DFT results

Formula	Space group	Case	experimental value	Functional	Result
ordered Sc₀.₅In₀.₅N	R3̄m, no. 166	-	-	PBEsol	lattice parameter a 3.252 Å; cell length c 15.57 Å; calculated density 6.561 g cm⁻³; average distance from each atom to its closest neighbor 2.264 Å; shortest In nearest-neighbour distance 2.321 Å; maximum distance from In to its first-shell neighbors 2.321 Å
HfTaN₂	Amm2, no. 38	+2% uniaxial deformation along [001]	-	PBEsol	lattice parameter a 5.455 Å; unit-cell parameter b 9.042 Å; cell length c 5.352 Å; calculated density 14.62 g cm⁻³; average distance from each atom to its closest neighbor 2.204 Å; shortest Hf nearest-neighbour distance 2.217 Å
ordered In₀.₄Ga₀.₆P₀.₄As₀.₆	Imm2, no. 44	at 4 gigapascals	-	PBEsol	lattice parameter a 3.971 Å; unit-cell parameter b 3.993 Å; cell length c 28.38 Å; calculated density 5.355 g cm⁻³; average distance from each atom to its closest neighbor 2.405 Å; shortest Ga nearest-neighbour distance 2.353 Å
SrHfO3	Pnma	+3.6% biaxial strain in the (001) plane	SrHfO3 (perovskite, Pnma): a = 4.069 Å (pseudocubic cell, on the paper's own axes); unstrained SrHfO3 (orthorhombic perovskite, Pnma): density = 7.6 g/cm³	PBEsol	lattice parameter a 5.988 Å; unit-cell parameter b 8.419 Å; cell length c 5.578 Å; calculated density 7.419 g cm⁻³; average distance from each atom to its closest neighbor 2.185 Å; shortest O nearest-neighbour distance 2.084 Å
LaYAl₂O₆	R32, no. 155	-	-	PBE	lattice parameter a 5.362 Å; cell length c 13.00 Å; calculated density 5.813 g cm⁻³; average distance from each atom to its closest neighbor 2.003 Å; shortest Y nearest-neighbour distance 2.290 Å; maximum distance from Y to its first-shell neighbors 2.290 Å
WTi₃Si₄	Pmm2, no. 25	biaxially strained by +1% in the (001) plane	-	PBE	lattice parameter a 3.041 Å; unit-cell parameter b 8.237 Å; cell length c 4.816 Å; calculated density 6.054 g cm⁻³; average distance from each atom to its closest neighbor 2.643 Å; shortest Ti nearest-neighbour distance 2.633 Å
PtPdSi₂	Pmn2₁, no. 31	biaxially strained by -1% in the (001) plane	-	LDA	lattice parameter a 3.491 Å; unit-cell parameter b 5.487 Å; cell length c 6.018 Å; calculated density 10.30 g cm⁻³; average distance from each atom to its closest neighbor 2.409 Å; shortest Pd nearest-neighbour distance 2.403 Å
MgZn3O4	P3m1	-3.6% biaxial strain in the (0001) plane	-	PBEsol	lattice parameter a 3.134 Å; cell length c 21.46 Å; calculated density 5.173 g cm⁻³; average distance from each atom to its closest neighbor 1.949 Å; shortest O nearest-neighbour distance 1.932 Å; maximum distance from O to its first-shell neighbors 1.961 Å
ZrWTi₂Si₄	Pmm2, no. 25	-	-	r2SCAN	lattice parameter a 3.572 Å; unit-cell parameter b 7.413 Å; cell length c 4.773 Å; calculated density 6.347 g cm⁻³; average distance from each atom to its closest neighbor 2.561 Å
Sn₂ZrPtS₄Se₄	-	2D form, uniaxially strained in-plane by +3%, normal to a shortest lattice vector	-	r2SCAN	lattice parameter a 7.337 Å; unit-cell parameter b 13.31 Å; average distance from each atom to its closest neighbor 2.543 Å; thickness t measured between outermost atomic centres 3.250 Å; shortest Se nearest-neighbour distance 2.536 Å; maximum distance from Se to its first-shell neighbors 2.724 Å
Ba₅Fe₂V₃O₁₄	P3̄m1, no. 164	-	-	PBE+U	lattice parameter a 5.861 Å; cell length c 11.97 Å
Ti₂MoCN₂	P3̄m1, no. 164	+1.6% uniaxial deformation along [11̄00]	-	r2SCAN	lattice parameter a 3.050 Å; cell length c 14.99 Å; calculated density 6.437 g cm⁻³; average distance from each atom to its closest neighbor 2.125 Å; shortest N nearest-neighbour distance 2.109 Å; maximum distance from N to its first-shell neighbors 2.263 Å
GaTaAs₂Cl₂	Pm, no. 6	at 1 gigapascals	-	PBE+D3(BJ)	lattice parameter a 5.663 Å; unit-cell parameter b 3.500 Å; cell length c 6.308 Å; calculated density 6.279 g cm⁻³; average distance from each atom to its closest neighbor 2.533 Å; d_avg (Cl site to first-shell neighbours) 2.608 Å
ordered W₀.₂₅Mo₀.₇₅Te₂	Pmm2, no. 25	biaxially strained by -0.8% in the (010) plane	-	rev-vdW-DF2	lattice parameter a 3.507 Å; unit-cell parameter b 14.13 Å; cell length c 6.075 Å; calculated density 8.235 g cm⁻³; average distance from each atom to its closest neighbor 2.727 Å; shortest Te nearest-neighbour distance 2.726 Å
Cd₄Zn₂Se₃Te₃	Cm, no. 8	-1.2% uniaxial deformation along [010]	-	PBE	lattice parameter a 16.44 Å; unit-cell parameter b 4.361 Å; cell length c 10.63 Å; calculated density 5.432 g cm⁻³; average distance from each atom to its closest neighbor 2.627 Å; shortest Zn nearest-neighbour distance 2.473 Å
TaNb	P4/nmm	P4/nmm order with 25% unlike pairs	-	PBE	lattice parameter a 3.313 Å; cell length c 13.26 Å; calculated density 12.50 g cm⁻³; average distance from each atom to its closest neighbor 2.866 Å
ZrSnS₄	-	2D form, uniaxially strained in-plane by +1%, normal to a shortest lattice vector	-	PBE	lattice parameter a 3.672 Å; unit-cell parameter b 6.541 Å; average distance from each atom to its closest neighbor 2.570 Å; thickness t measured between outermost atomic centres 2.916 Å; shortest S nearest-neighbour distance 2.566 Å; maximum distance from S to its first-shell neighbors 2.661 Å
CuMnSb	I-4m2	-	-	PBEsol	lattice parameter a 4.243 Å; cell length c 5.939 Å; calculated density 7.462 g cm⁻³; average distance from each atom to its closest neighbor 2.589 Å; shortest Sb nearest-neighbour distance 2.589 Å; maximum distance from Sb to its first-shell neighbors 2.589 Å
Ni₂In₃	P3̄m1, no. 164	biaxially strained by +1% in the (112̄0) plane	unstrained Ni2In3 (δ', D5_13, P-3m1): a = 4.39, c = 5.3 Å	PBEsol	lattice parameter a 4.367 Å; cell length c 5.330 Å; calculated density 8.797 g cm⁻³; average distance from each atom to its closest neighbor 2.623 Å; shortest In nearest-neighbour distance 2.614 Å; maximum distance from In to its first-shell neighbors 3.166 Å
MgZrOs2C4	P4mm	-1% biaxial strain in the (110) plane	-	PBE	lattice parameter a 3.673 Å; cell length c 7.223 Å; calculated density 9.272 g cm⁻³; average distance from each atom to its closest neighbor 1.770 Å; shortest Mg nearest-neighbour distance 2.113 Å; maximum distance from Mg to its first-shell neighbors 2.113 Å
Mn2CoNi	P2/m	+1.2% biaxial strain in the (001) plane	-	PBEsol	lattice parameter a 4.235 Å; unit-cell parameter b 2.452 Å; cell length c 4.233 Å; calculated density 9.119 g cm⁻³; average distance from each atom to its closest neighbor 2.443 Å; shortest Co nearest-neighbour distance 2.443 Å
Na2AlInSi4O12	C2	-	-	PBE	lattice parameter a 9.807 Å; unit-cell parameter b 8.943 Å; cell length c 5.390 Å; calculated density 3.635 g cm⁻³; average distance from each atom to its closest neighbor 1.746 Å; angle β between the conventional lattice vectors a and c 108.0 °
delta3-molybdenum mononitride	-	-	a = 5.725, c = 5.608 Å (hexagonal, superstructure cell with doubled axes); MoN (hexagonal): density = 9.18 g/cm³ (theoretical density)	PBE+D3(BJ)	lattice parameter a 5.691 Å; cell length c 5.624 Å; calculated density 9.261 g cm⁻³; average distance from each atom to its closest neighbor 2.134 Å; shortest interatomic distance involving Mo 2.119 Å
LaYRu₆Sn₄	P6/mmm, no. 191	-	-	PBE	lattice parameter a 5.775 Å; cell length c 8.335 Å; calculated density 9.031 g cm⁻³; average distance from each atom to its closest neighbor 2.777 Å